Ge (space group Fd-3m), In substituting for Ge at an intrinsic stacking fault (ISF) on (111), charge state 0, with its electron or hole retained, as under heavy doping; PBEsol on rescaled r2SCAN geometries (VASP) (remark: not checked against measurements); segregation energy at the site closest to the fault plane (negative = bound) -0.084 eV